Within r2SCAN, the phosphorus-magnesium pair (PIn–MgIn) in indium phosphide (charge 0, C1 symmetry, local vibrational mode: the 7th highest of 12 found about its light atoms, mostly of atoms other than the defect's P and Mg, in a phonon gap) (remark: further local modes may be missing) is found to have a modal kinetic energy fraction (one P at 2.31 Å from the defect P) of 0.45, a modal kinetic energy fraction (one P at 2.30 Å from the defect P) of 0.18, a modal kinetic energy fraction (one P at 2.25 Å from the defect P) of 0.15, a modal kinetic energy fraction (one P at 2.61 Å from the defect P) of 0.07 and a mode KE fraction on one nearby In of 0.02.

Within r2SCAN, the oxygen-fluorine pair (Oᵢ–Fᵢ) in germanium (at the measured lattice, charge +1, Cs symmetry, local vibrational mode: the highest of 4, an asymmetric Ge-O-Ge stretch) is found to have a fraction of the mode's kinetic energy localized on the defect's O atom of 0.89, a kinetic energy fraction of the mode localized on a Ge neighbor at 1.76 Å from the defect O of 0.07, a kinetic energy fraction of the mode localized on a Ge neighbor at 1.82 Å from the defect O of 0.03 and a vibration angle of the defect's O atom from a ⟨111⟩ direction of 21 degrees.